DFT results

1. Sr$_{2}$Ag$_{5}$Zn$_{2}$ [P4/mmm]: r2SCAN maximum ρλ over the transport axes 17.3 ×10⁻¹⁶ Ω m²
2. HfZr2FeCu2Al3 [Amm2]: r2SCAN maximum ρλ over the transport axes 33.3 ×10⁻¹⁶ Ω m²
3. W$_{2}$CoPt$_{8}$ [C2/m]: r2SCAN maximum ρλ over the transport axes 18.6 ×10⁻¹⁶ Ω m², spin polarization P of the electric current 12 %
4. Ca$_{2}$MgRh$_{4}$Ga$_{3}$ [P$\bar{4}$m2]: r2SCAN maximum ρλ over the transport axes 39.9 ×10⁻¹⁶ Ω m²
5. SrAu$_{4}$ZnAl$_{2}$ [R$\bar{3}$m]: r2SCAN maximum ρλ over the transport axes 29.8 ×10⁻¹⁶ Ω m²
6. Nb$_{2}$VIr [P4$_{2}$/mmc]: r2SCAN maximum ρλ over the transport axes 21.1 ×10⁻¹⁶ Ω m²
7. Fe$_{2}$CoPd$_{5}$ [Pbam]: r2SCAN maximum ρλ over the transport axes 17.0 ×10⁻¹⁶ Ω m², spin polarization P of the electric current 67 %
8. Y$_{3}$Ga$_{4}$Al$_{7}$ [C2/m]: r2SCAN maximum ρλ over the transport axes 26.2 ×10⁻¹⁶ Ω m²
9. SrScZn$_{17}$ [R3m]: r2SCAN maximum ρλ over the transport axes 24.3 ×10⁻¹⁶ Ω m²
10. Ir$_{2}$Pt [Immm]: r2SCAN maximum ρλ over the transport axes 5.13 ×10⁻¹⁶ Ω m²
11. Sr3Sn2 [P4/mbm]: r2SCAN maximum ρλ over the transport axes 88.9 ×10⁻¹⁶ Ω m², spin polarization P of the electric current -3 %
12. Nd2Ru3Ge5 [Ibam]: r2SCAN maximum ρλ over the transport axes 167 ×10⁻¹⁶ Ω m²